Computed values

[r2SCAN0] Y2Ni2O5 (space group P42/m): computed band-gap energy = 4.73 eV
[N12] Co4NiAg3 (space group Cmmm): electronic DOS in a window of about ±0.4 eV centered on the Fermi energy = 1.302 states/eV per atom, spin polarization near the Fermi level = -76.22 %, maximum site-projected spin moment = 1.653 μ_B
[TPSS] As3 Ti4 (space group I-43d, #220), gallium dopant on an arsenic site (GaAs), 1 in 12 (remark: doubtful: it includes the strain energy of another functional's geometry): energy of substitution = 0.97 eV
[MS-B86bl] Mo1 Nb1 W4 (space group P3m1, #156), (11-20) face, 6.7 Å film (remark: doubtful: it includes the strain energy of another functional's geometry): surface energy = 3.35 J/m^2
[HSE06] Ti2NbZn (space group I4/mmm), (100) surface, 7.9 Å film: electronic DOS in a window of about ±0.2 eV centered on the Fermi energy = 0.895 states/eV per atom
[HSE06] CuSbF6 (cuprous hexafluoroantimonate) (space group R-3, #148): maximum site-projected spin moment = 0.000 μ_B
[r2SCAN] Cr1 Mo4 Ta3 (space group P4/mmm, #123), (110) face, 6.7 Å film: electronic DOS in a window of about ±0.2 eV centered on the Fermi energy = 1.011 states/eV per atom
[HISS] Mg5 Y1 (space group P4/mmm, #123), (101) face, 10.0 Å film: work function Φ = 3.64 eV
[r2SCAN+SOC] La2Au3Al4Ge (space group C222): electronic DOS in a window of about ±0.4 eV centered on the Fermi energy = 0.382 states/eV per atom
[SevenNet-l3i5 (machine-learned potential)] Cu2 Ge1 Hg1 Se2 Te2 (space group Fmm2, #42): shear modulus (VRH average) = 16.38 GPa, Hill Young's modulus EH = 44.34 GPa, polycrystalline Poisson's ratio ν (Hill average) = 0.353, polycrystalline longitudinal sound velocity = 3.382 km s⁻¹, vt (polycrystal) = 1.610 km s⁻¹, θD from elastic constants = 180.3 K
[HSE06] F4 Mg1 Pd1 (space group Cmmm, #65), (010) face, 10.0 Å film (remark: doubtful: it includes the strain energy of another functional's geometry): surface energy = 0.32 J/m^2
[r2SCAN] La2 Rh2 Zn1 (space group C2/c, #15): shortest interatomic distance = 2.611 Å
[PBEsol] Ni2TeSe3, sheet: electronic DOS in a window of about ±0.4 eV centered on the Fermi energy = 0.577 states/eV per atom
[HSE06] Co5Pd (space group P-3m1), (10-10) surface, 4.4 Å film (remark: doubtful: the cells may be in different spin or electronic states, so their differences needn't come from the stated change): electronic DOS in a window of about ±0.2 eV centered on the Fermi energy = 0.263 states/eV per atom, spin polarization near the Fermi level = -3.76 %, maximum site-projected spin moment = 2.312 μ_B
[HLE17] Co2 Cu1 Nb1 (space group Fm-3m, #225): electronic DOS in a window of about ±0.4 eV centered on the Fermi energy = 0.600 states/eV per atom
[mBEEF] Ga1 Sc5 Te4 (space group I4/m, #87), (110) face, 12.9 Å film: electronic DOS in a window of about ±0.2 eV centered on the Fermi energy = 0.528 states/eV per atom
[r2SCAN] Fe1 Pt4 (space group I4/m, #87), (100) face, 9.2 Å film: work function Φ = 5.12 eV
[mBEEF] LaTi3O7 (space group P21/m), Cl substituting for O (site 5 of 7), 1 in 28 (remark: doubtful: a missing or small moment may come from starting with too little spin, or none): electronic DOS in a window of about ±0.4 eV centered on the Fermi energy = 0.402 states/eV per atom
[r2SCAN] rock-salt scandium mononitride (space group Fm-3m, #225), neutral scandium vacancy (VSc), 32-atom cell, Sc-rich: formation energy = 10.16 eV
[HSE06] ordered Ga0.25Al0.75P0.75As0.25 (space group Cm, #8), neutral copper at an interstitial site (Cu_i), 32-atom cell, from the pure elements (remark: doubtful: it includes the strain energy of another functional's geometry): formation energy = 2.11 eV
[r2SCAN] α-trisilicon tetranitride, niobium dopant on a silicon site (NbSi) (site 2 of 2), 1 in 24: a = 7.810 Å, cell length c = 5.669 Å, mean distance between the dopant and its 4 nearest neighbours = 1.968 Å, relative variation of the volume per atom = 2.119 %
[r2SCAN] Al1 H6 Nd1 (space group R-3m, #166): V/N = 8.9 Å^3/atom
[r2SCAN] Au1 Bi2 Cu3 Sn2 (space group P3m1, #156), (11-20) face, 8.6 Å film: computed band-gap energy = 0.00 eV
[r2SCAN] Pb4 Th5 (space group P6_3/mcm, #193), tin dopant on a lead site (SnPb) (8-fold site), 1 in 16: a = 9.823 Å, cell length c = 6.645 Å, mean distance between the dopant and its 8 nearest neighbours = 3.214 Å, relative variation of the volume per atom = -0.211 %